DFT results

With HSE06, we obtain for the (101) surface of Sr2Cu (I4/mcm) (5.1 Å film) a work function φ of 2.45 eV.